First-principles data

Ti2SrC2 (I4/mmm) by r2SCAN meta-GGA -> formation energy -0.36 eV per atom
ordered Rb0.5Li0.5O (P6_3/mmc) by r2SCAN meta-GGA -> formation energy -1.24 eV per atom
Au3CuAg4P4 (I-42m) by MS-B86bl (remark: doubtful: it includes the strain energy of another functional's geometry) -> formation energy 0.23 eV per atom
Ti3Au2NiGaAl2 (Amm2) by r2SCAN+rVV10 -> formation energy -0.54 eV per atom
AlCsS2 (C2/c) by DFT (PBEsol) -> formation energy -1.36 eV per atom
ordered InP0.5Sb0.5 (Cm) by r2SCAN meta-GGA -> formation energy -0.27 eV per atom
Al6Fe3Mn (Amm2) by PET-OMat-S (machine-learned potential) -> formation energy -0.31 eV per atom
ScZn3 (Pm-3m) by HSE06 hybrid DFT (remark: doubtful: it includes the strain energy of another functional's geometry) -> formation energy -0.23 eV per atom
CsRbSr2P2 (P4mm) by PET-MAD-S 1.6 (machine-learned potential) -> formation energy -0.91 eV per atom
La4N2S3 (C2/c) by r2SCAN+SOC -> formation energy -2.23 eV per atom
Au3Pt2Ba (Cmmm) by PET-OMat-S (machine-learned potential) -> formation energy -0.51 eV per atom
InTlMgCl4 (Cm) by r2SCAN meta-GGA -> formation energy -1.54 eV per atom
GaB4As3Sb2 (R3m) by r2SCAN meta-GGA -> formation energy 0.17 eV per atom
HgPb2Sn2Te5 (Imm2) by SevenNet-l3i5 (machine-learned potential) -> formation energy -0.29 eV per atom
A15 PtMo3 by DFT (PBEsol) -> formation energy -0.14 eV per atom
Ga2In3P3Sb2 (R3m) by DFT (PBEsol) -> formation energy -0.10 eV per atom
ThSeF2 (Pmmn) by MS0 -> formation energy -3.25 eV per atom
In2AuAgS4 (I-4) by GAM -> formation energy -0.30 eV per atom
CdRbK3As2 (R3m) by r2SCAN meta-GGA -> formation energy -0.54 eV per atom
MgZnGeS4 (I-4) by PBEsol+D3(BJ) -> formation energy -0.87 eV per atom
Zn2GeSiP4 (I-42m) by HSE06 hybrid DFT -> formation energy -0.29 eV per atom
WGe2 (I4/mmm) by rSCAN -> formation energy 0.12 eV per atom
AlIn6N6Sb (R3m) by HSE06 hybrid DFT -> formation energy -0.03 eV per atom
As2O2Se (I4/mmm) by HSE06 hybrid DFT (remark: doubtful: it includes the strain energy of another functional's geometry) -> formation energy -0.36 eV per atom